Computed values

r2SCAN with HSE06 band edges run on ZnO(10-10) covered by CaMg2 (remark: this method failed its lab check) finished: electron injection barrier = -0.07 eV, hole injection barrier = 2.57 eV
r2SCAN+rVV10 with HSE06 band edges run on I41/amd YSi2(103) on P3121 GeO2(10-10) (remark: this method failed a lab check: a barrier's change between two metals on one substrate) finished: electron injection barrier = 0.93 eV, hole injection barrier = 4.50 eV
r2SCAN with HSE06 band edges run on Si(001) covered by YAu (remark: this method failed its lab check) finished: electron injection barrier = 0.07 eV, hole injection barrier = 1.05 eV
r2SCAN with HSE06 band edges run on Sb on AlN(10-10) (remark: this method failed its lab check) finished: electron injection barrier = 2.41 eV, hole injection barrier = 3.20 eV